Compound & Symmetry & Case & Method & Remark & Result \\
\hline
amorphous In-Ga-Zn oxide (In:Ga:Zn = 10:1:1) & - & Ga atom (bonded to 4 O at 1.82 to 1.87 Å), defect-free, quenched sample 1 & HSE06 on r2SCAN geometries & such values missed their lab check; a learned potential made the glass & ⁷¹Ga quadrupole coupling C_Q (eQV_zz/h) -14.8 MHz \\
W on Ga's site near the interface of amorphous HfO2 on amorphous InGaZnO4 & - & 2.8 Å into the amorphous InGaZnO4 from interface 1 & HSE06 & one site in one model; one charge is only metastable; the glass itself may hold the carrier; this method missed its lab check & +3/+2 CTL referenced to the VBM of amorphous InGaZnO$_{4}$ 2.83 eV; +3/+1 CTL referenced to the VBM of amorphous InGaZnO$_{4}$ 2.68 eV \\
CN adsorbate on the Co/Si-terminated CoSi$_{2}$(110) facet & - & - & rev-vdW-DF2 & - & shortest C-Si distance (adsorbate C, surface Si) 1.87 angstrom; shortest C-Co distance (adsorbate C, surface Co) 2.00 angstrom; shortest N-Si distance (adsorbate N, surface Si) 1.89 angstrom; shortest N-Co distance (adsorbate N, surface Co) 2.14 angstrom; C–N bond distance in the adsorbate 1.23 angstrom \\
gas-phase reaction WF3Cl3 → WF3Cl2 + Cl & - & - & PBE0-D3(BJ) & - & BDE_298 261.9 kJ/mol; reaction entropy ΔS$_{r}$ (298 K, 1 bar) 150 J/(mol K) \\
W adatom on a free-standing 1T-SnS$_{2}$ monolayer containing a single top-layer S vacancy & - & at its deepest site & r2SCAN+rVV10 & - & z coordinate relative to the sheet's mid-plane -1.24 angstrom; Bader charge on the W atom 1.25 e; m$_{Hirshfeld}$(W) 0.00 μB; total spin moment M$_{tot}$ 0 μB; closest W–S distance 2.25 angstrom; closest W–Sn distance 2.77 angstrom \\
ZrCl$_{4}$ on a Si(100)-(2×1) slab whose dimer atoms each carry one Cl & - & coverage 0.85 per nm², intact & ωB97M-V//r2SCAN+rVV10 & not checked against measurements & E$_{ads}$ (negative for stable adsorption) -0.39 eV \\
bare Cu(111) slab & - & (cyclopentadienyl)tris(dimethylamido)hafnium adsorbed on a full inhibitor layer of HCOOH (bound by HCOOH → CHO2* + ½ H2; 6.7 per nm²), less one molecule per cell,, 1.48 nm² cell & r2SCAN+rVV10 & the inhibitors move aside, over an unknown barrier & smallest separation between an Hf atom of the molecule and an O atom of an inhibitor 2.35 angstrom; precursor Hf height relative to the top of the undisturbed layer (highest heavy atom) 2.7 angstrom; net QTAIM (Bader) charge of the adsorbed species 0.26 e \\
gas-phase dissociative ionization e⁻ + AlMe2F → AlMe2 + F⁺ + 2 e⁻ & - & - & r2SCAN-D4//ωB97X-D3(BJ) & not checked against measurements & thermodynamic energy threshold E$_{thr}$ at 0 K 24.31 eV \\
gas-phase reaction Mo(CO)5 + Si(NH2)4 → MoH(NHSi(NH2)3)(CO)5 & - & second reactant: a molecular model of an amino group; surface modeled: silicon nitride & transition-state theory with Eckart tunneling on ωB97M-V//ωB97X-D3(BJ) & not checked against measurements; the pair has a much lower bound form, so the molecule may stay on the site instead & log10 of the high-pressure-limit rate constant (cm³ molecule⁻¹ s⁻¹) at 100 °C -27.2; log10 of the high-pressure-limit rate constant (cm³ molecule⁻¹ s⁻¹) at 200 °C -24.6; log10 of the high-pressure-limit rate constant (cm³ molecule⁻¹ s⁻¹) at 300 °C -22.8; log10 of the high-pressure-limit rate constant (cm³ molecule⁻¹ s⁻¹) at 400 °C -21.6 \\
a 6-atom Pt cluster on monolayer h-BN & - & lowest form found, unreacted with the surface & PBEsol & the same calculation in r2SCAN+rVV10 missed its lab check; the program warned about an electronic state; a cluster changed between flat and heaped in this method; the flat form isn't level & energy released per atom on forming the adsorbed cluster from free gas-phase atoms (positive if exothermic) 4.13 eV \\
the reaction Mo(CO)6* → Mo(CO)5* + CO* on Mo(110) precovered with 4.6 NH per nm² & - & 1.75 nm² cell & harmonic transition-state theory on RPBE//rev-vdW-DF2 & no saddle, as the path falls straight to the products; may be too fast, as any rise to the separated fragments isn't counted & log10(k$_{1}$/s⁻¹), forward step, T = 200 °C 13.0; log10(k$_{1}$/s⁻¹), forward step, T = 300 °C 13.1; log10(k$_{1}$/s⁻¹), forward step, T = 400 °C 13.1; log10 of the reactive sticking coefficient at 300 °C, neglecting site blocking by the layer 0.0 \\
amorphous organosilicate dielectric (SiCOH) averaging 0.67 methyl groups per silicon atom (simulated as Si$_{27}$C$_{18}$O$_{45}$H$_{54}$) & - & reaction Si-CH3 + H2 → Si-H + CH4 of one molecule with one Si-CH3 bond, at one 1.83 Å bond picked as typical, with the attacked Si bonded to 3 O and 1 C, and the leaving C to 3 H and 1 Si at angles of 109°, 110° and 113° to the bond & PBE0-D3(BJ) on r2SCAN+rVV10 geometries & the glass is a bond-switching model & calculated supercell bandgap at the Γ point prior to insertion of the molecule 7.88 eV; calculated Γ–Γ gap of the periodic cell at the reactant-complex geometry 7.97 eV; calculated transition-state band gap at Γ 6.59 eV; calculated Γ-point band gap of the product supercell 7.91 eV \\
Zr atom adsorbed on the surface of a freestanding 1T-ZrSe$_{2}$ monolayer & - & - & r2SCAN+rVV10 + SOC & such values missed their lab check & trap level E$_{t}$ − E$_{v}$ (+2/+1) 0.08 eV; trap depth E$_{c}$ − E$_{t}$ (+2/+1) 0.61 eV; (+2/+1) charge transition level relative to the vacuum level -5.76 eV; trap level E$_{t}$ − E$_{v}$ (+1/0) 0.36 eV; trap depth E$_{c}$ − E$_{t}$ (+1/0) 0.33 eV; (+1/0) charge transition level relative to the vacuum level -5.48 eV \\
bare W(110) slab & - & reaction [C5H14NSi]* + Mo(MeCp)(CO)2(NO) → MeCp* + [C5H14NSi]Mo(CO)2(NO)* (Mo(MeCp)(CO)2(NO) = dicarbonyl(methylcyclopentadienyl)(nitrosyl)molybdenum) at a full inhibitor layer of (dimethylamino)trimethylsilane (bound by SiMe3(NMe2) → SiC5H14N* + ½ H2; 2.0 per nm²), 1.48 nm² cell, gas at 10 Pa & transition-state theory on r2SCAN+rVV10 & not checked against measurements; from a constrained structure, not a true saddle; the final products' energy is unknown; with estimated vibrations & log10 of the net rate per site in s⁻¹ at 150 °C, ignoring competing reactions -39.1; log10 of the net rate per site in s⁻¹ at 250 °C, ignoring competing reactions -32.6; log10 of the net rate per site in s⁻¹ at 350 °C, ignoring competing reactions -28.2 \\
Cu$_{2}$O(100) with 5.6 bridging OH/nm² (model of native copper oxide) & - & reaction OH* + H2 → H* + H2O, 1.43 nm² cell, gas at 10 Pa & transition-state theory on r2SCAN+rVV10 & this method missed its lab check on barriers & k$_{B}$ T² d ln k/dT for the reaction from the adsorbed state at 250 °C 1.00 eV; log10 of the forward prefactor in s⁻¹ at 250 °C, with the adsorbed state as the initial state 10.5; log10 of the forward rate constant from the adsorbed state (s⁻¹) at 250 °C 0.9; log10 of the backward rate constant (s⁻¹) at 250 °C 10.1; log10 of the reaction probability at 250 °C -11.4 \\
adlayer of ScCp on Al/Sc-terminated Al3Sc(111) & - & 1.16 nm² cell & rev-vdW-DF2 & - & Φ at 0.9 adsorbates per nm² 3.83 eV; mean atoms-in-molecules (Bader) net charge per adsorbate at 0.9 per square nanometre 0.76 e; Φ at 1.7 adsorbates per nm² 3.54 eV; mean atoms-in-molecules (Bader) net charge per adsorbate at 1.7 per square nanometre 0.65 e; Φ at 2.6 adsorbates per nm² 3.83 eV; mean atoms-in-molecules (Bader) net charge per adsorbate at 2.6 per square nanometre 0.72 e \\
reaction CH3NH* → CH2NH* + H* on Si-terminated ZrSi2(021) (axes c < a < b) & - & - & harmonic transition-state theory on optB88-vdW//rev-vdW-DF2 & the same calculation in rev-vdW-DF2 missed its lab check on barriers & log10(k$_{1}$/s⁻¹), forward step, T = 200 °C -1.2; log10(k$_{1}$/s⁻¹), forward step, T = 300 °C 1.3; log10(k$_{1}$/s⁻¹), forward step, T = 400 °C 3.0; log10 of the backward rate constant in site⁻¹ s⁻¹ at 300 °C and unit coverages 5.4 \\
IrSi thermal ALD (IrCl(CO)$_{3}$ → SiH$_{3}$N(CH$_{3}$)$_{2}$ pulse sequence) on IrSi(011) (Si-terminated, b < a < c) & - & doses: 10 Pa for 2 s then 100 Pa for 10 s, with 5 s purges & a mean-field microkinetic model on rev-vdW-DF2 (worse than guessing on published processes) & this model missed its lab check; growth from the precursor alone may be false; the model has no sink for the precursor's carbon, so any that stays limits growth; some by-products' volatility is assumed; by-products leave only because the model's crowding weakens their binding; self-limited growth, off the film's composition, with solid C favoured & net Ir deposition per ALD cycle at 200 °C 0.93 atoms/nm²; net Si deposition per ALD cycle at 200 °C 1.5 atoms/nm²; net Ir deposition per ALD cycle at 300 °C 7.3 atoms/nm²; net Si deposition per ALD cycle at 300 °C 12 atoms/nm² \\
amorphous InGaZnO$_{4}$ quenched at 270 K/ps & - & nearest metal to an H on metal at an O vacancy holding two H (charge 0) & LAK on r2SCAN geometries & such values missed their lab check; a learned potential made the glass; some sites include a lasting rearrangement of the glass & maximum absolute ⁷¹Ga quadrupolar coupling constant C_Q among 8 sites where that atom is Ga 40.2 MHz; 1σ scatter in the magnitude of C_Q(⁷¹Ga) over 8 sites occupied by Ga 11.6 MHz \\
the reaction MoOCl4* → MoOCl3* + Cl* on Si-terminated Mo3Si(110) & - & - & rev-vdW-DF2 & this method missed its lab check & activation energy (E$_{a}$) relative to the adsorbed reactant state 0.08 eV; transition-state level on the energy profile, with the gas-phase reactant as zero -3.41 eV \\
Hf$_{0.5}$Zr$_{0.5}$O$_{2}$ in the polar orthorhombic Pca2_1 structure with La replacing 6.25% and Si replacing 3.12% of the cations, charge-balanced by vacancies on 1.56% of the O sites & - & stress-free, one quasi-random Zr15Hf14La2SiO63 cell, single domain, axis 1 the long one and 3 along the polarization as counted from fluorite & PBEsol & not checked against measurements & d33 piezoelectric coefficient -1.9 pm/V; d31 piezoelectric coefficient -0.7 pm/V; d32 piezoelectric coefficient -3.0 pm/V; d15 piezoelectric coefficient 1.3 pm/V; d24 piezoelectric coefficient 11.2 pm/V; clamped-film piezoelectric coefficient d33,f along c -3.27 pm/V \\
monoclinic zirconium dioxide & #14 & N interstitial (N$_{\mathrm{i}}$), charge +1, C1 symmetry & RPBE at r2SCAN's lattice & - & average distance between the defect N atom and 2 neighboring O atoms 1.490 angstrom \\
bare AlN(10-10) surface & - & C atom (in C3H9Si; bonded to 3 H and Si, and to Al of the surface) of the adsorbed product of the step SiMe3(NMe2) → SiMe3* + NMe2*, coverage 1.08 per nm² & r2SCAN on r2SCAN+rVV10 geometries & the product may have lower forms & Bader charge on C in the ground state -0.89 e; atoms-in-molecules (AIM) charge on C with the core vacancy present and its charge counted -1.50 e; adsorbate Bader electron gain in the core-hole state (overstates charge transfer) 0.16 \\
Ga-doped wurtzite Al$_{0.75}$Sc$_{0.25}$N with Ga on 16.7% of cation sites & - & stress-free, one quasi-random Al28Sc12Ga8N48 cell, single domain & HSE06 & the same calculation in r2SCAN+rVV10 missed its lab check & d33 piezoelectric coefficient 12.4 pm/V; d31 piezoelectric coefficient -4.7 pm/V; d15 piezoelectric coefficient -2.7 pm/V; clamped-film piezoelectric coefficient d33,f along c 7.81 pm/V \\
methylated amorphous SiO2 (a model of SiOCH), with 2.8 Si-CH3 and 1.4 OH per nm² & - & reaction Ru(tmm)(CO)3 → Ru(tmm)(CO)2* + CO (Ru(tmm)(CO)3 = tricarbonyl(trimethylenemethane)ruthenium) at a full inhibitor layer of HCOOH (bound by HCOOH + OH* → CHO2* + H2O; 1.4 per nm²), 1.45 nm² cell, gas at 10 Pa & transition-state theory on rev-vdW-DF2//r2SCAN+rVV10 & not checked against measurements; an unconfirmed saddle; one patch of a glass that a learned potential made; the slab may have a lower form; with estimated vibrations & k$_{B}$ T² d ln k/dT for the reaction from the adsorbed state at 250 °C 1.72 eV; log10 of the forward rate constant from the adsorbed state (s⁻¹) at 250 °C -3.5; log10 of the backward rate constant (s⁻¹) at 250 °C 9.9; log10 of the reaction probability at 250 °C -18.1 \\
beta-gallium(III) oxide & #12 & O-site P (P$_{\mathrm{O}}$), threefold (two tetrahedral Ga neighbors) O site, charge +1, P relaxed off the site, no free-carrier scattering, 1e20 defects/cm³, averaged over directions & r2SCAN + T-matrix and Boltzmann transport & this method missed its lab check on dopants that give free carriers; the defect's scattering is probably a little low; probably a little high, from the phonon mesh & relative decrease in lattice thermal conductivity κ$_{L}$ at 300 K 21 %; thermal resistivity increment ΔW (300 K) 14 m K/kW \\
c-[CH$_{2}$CH$_{2}$CH$_{2}$CHCH] adsorbed on Mo$_{5}$Si$_{3}$(110) with Si termination & - & - & optB88-vdW//rev-vdW-DF2 & the same calculation in rev-vdW-DF2 missed its lab check on binding energies & adsorption free energy in the harmonic approximation at 200 °C and 10 Pa -0.15 eV; adsorption free energy in the harmonic approximation at 300 °C and 10 Pa 0.13 eV; adsorption free energy in the harmonic approximation at 400 °C and 10 Pa 0.41 eV \\
interstitial Y in amorphous W$_{2}$N & - & relaxed from the largest voids, mean over sites & r²SCAN & a learned potential made the glass & Bader partial charge of yttrium at the transition state of the lowest-activation-energy hop 1.84 e; volume of the Bader basin of Y at the easiest hop's saddle 13.3 Å³; local moment on the Y atom at the top of the lowest migration barrier 0.0 μB; d$_{NN}$(Y) at the saddle point of the lowest-barrier hop 2.23 angstrom \\
cleavage of oxygen from surface-bound WOF$_{4}$, with WF$_{4}$ and O both staying adsorbed, on tetragonal WSi$_{2}$(112) terminated by silicon & - & - & harmonic transition-state theory on rev-vdW-DF2 & this method missed its lab check on barriers; a lower path, on which other bonds change too, may exist; only an estimate, as no saddle converged & log10(k$_{1}$/s⁻¹), forward step, T = 200 °C -2.7; log10(k$_{1}$/s⁻¹), forward step, T = 300 °C -0.2; log10(k$_{1}$/s⁻¹), forward step, T = 400 °C 1.6; log10 of the reactive sticking probability at 300 °C -11.9 \\
Ti (titanium) & #194 & shear displacement of 1/3[1-100] across the (0001) slip plane, under 2% tensile biaxial strain in the plane & RPBE on r2SCAN geometries & not checked against measurements & unstable stacking fault energy γ$_{usf}$ with relaxation only normal to the slip plane 412 mJ/m²; generalized stacking fault energy (GSFE) at the end of the slip path, relaxed only normal to the fault plane 314 mJ/m² \\
NiAl (nickel monoaluminide) & #221 & cleavage along the (310) plane, cut between atomic planes 0.90 Å apart, with Ni and Al outermost on both sides & r²SCAN & r2SCAN probably overstates the clean faces' magnetism & cleavage stress σ at an opening of 0.15 Å (unrelaxed) 14.1 GPa; cleavage stress σ at an opening of 0.3 Å (unrelaxed) 22.3 GPa; cleavage stress σ at an opening of 0.45 Å (unrelaxed) 26.6 GPa; cleavage stress σ at an opening of 0.6 Å (unrelaxed) 28.4 GPa; cleavage stress σ at an opening of 0.67 Å (unrelaxed) 28.5 GPa; cleavage stress σ at an opening of 0.8 Å (unrelaxed) 28.1 GPa \\
gas-phase reaction AlH3(NMe3) + H2O → AlH2(OH)(NMe3) + H2 & - & - & PBE0-D3(BJ) & not checked against measurements; the barrier from the reactants' complex may be much higher & enthalpy of activation at 298 K (one step, relative to separated reactants) 21.8 kJ/mol; ΔS^‡ of the elementary step at 298 K and 1 bar, vs. separated reactants -141 J/(mol K) \\